With revPBE, we obtain for CsPbCl₂Br perovskite (space group P4/mmm, no. 123) an electron effective mass of 0.22 electron masses.

Calculations on ordered Ge₀.₂₅Si₀.₇₅O₂ (space group C2, no. 5) (+1.6% biaxial strain in the (001) plane) with PBE+D3(BJ) yield an electron effective mass of 0.59 electron masses.

Calculations on Br4 Se1 (space group P2₁2₁2₁, no. 19) with DFT-LDA yield an electron effective mass of 0.40 electron masses.

Calculations on a two-dimensional crystal of Br6 Hg1 Sn1 with GGA-PBE yield an electron effective mass of 1.34 electron masses.

Calculations on Nb1 O4 Sc1 (space group I-4m2, no. 119) with GGA-PBEsol (remark: doubtful) yield an electron effective mass of 0.46 electron masses.

With GGA-PBEsol, we obtain for ordered Cd₀.₅Mg₀.₅S₀.₅Se₀.₅ (space group P3m1, no. 156) (+0.5% biaxial strain in the (11-20) plane) an electron effective mass of 0.16 electron masses.

Calculations on Ca2ZrSnO6 (space group P4/mmm) with GGA-PBE yield an electron effective mass of 0.32 electron masses.

With GGA-PBEsol, we obtain for Mn1 Te2 Zn1 (space group P-4m2, no. 115) (-1.5% biaxial strain in the (001) plane) an electron effective mass of 0.64 electron masses.

With GGA-PBE, we obtain for a sheet of HfSSe (+1.6% uniaxial strain along a shortest lattice vector) (remark: doubtful) an electron effective mass of 0.36 electron masses.

With GFN1-xTB (tight binding), we obtain for GeSi4C5 (space group P3m1) (+0.5% biaxial strain in the (0001) plane) an electron effective mass of 0.54 electron masses.

Calculations on B6N5P (space group R32) with GFN1-xTB (tight binding) yield an electron effective mass of 1.45 electron masses.

With GGA-PBEsol, we obtain for a two-dimensional crystal of ordered Zr₀.₂₅Hf₀.₇₅S₂ (remark: doubtful) an electron effective mass of 0.46 electron masses.

With r²SCAN, we obtain for CsKAgLaCl6 (space group F-43m) (remark: doubtful) an electron effective mass of 1.04 electron masses.

Calculations on Pb2SSe (space group P3m1) with GLLB-SC yield an electron effective mass of 0.35 electron masses.

With GGA-PBEsol, we obtain for Al2 As1 In1 Sb2 (space group Imm2, no. 44) an electron effective mass of 0.06 electron masses.

Calculations on Bi2 Hf1 Ni1 O6 (space group R3, no. 146) with PBE+U yield an electron effective mass of 0.68 electron masses.

With GLLB-SC, we obtain for TiSi3O8 (space group P3m1) (+1.5% biaxial strain in the (10-10) plane) (remark: doubtful) an electron effective mass of 6.77 electron masses.

Calculations on Al2 O4 Zn1 (space group Pnma, no. 62) with GGA-PBE yield an electron effective mass of 0.33 electron masses.

Calculations on Ga2AlPAs2 (space group C2) with PBE+D3(BJ) yield an electron effective mass of 0.10 electron masses.

With GLLB-SC, we obtain for a two-dimensional crystal of ordered In₀.₅Ga₀.₅S₀.₅Se₀.₅ an electron effective mass of 0.24 electron masses.

With LAK, we obtain for Ag1 Au1 Bi2 K4 (space group C2/m, no. 12) (+0.5% biaxial strain in the (100) plane) an electron effective mass of 0.22 electron masses.

Calculations on GeSi2O6 (space group C222) (+2% uniaxial strain along [010]) with GGA-PBE yield an electron effective mass of 0.54 electron masses.

With DFT-LDA, we obtain for Hf4S7Se (space group P3m1) (-2.25% biaxial strain in the (0001) plane) an electron effective mass of 0.39 electron masses.

With WC, we obtain for InAl3O6 (space group Cm) (-1.5% biaxial strain in the (100) plane) an electron effective mass of 0.35 electron masses.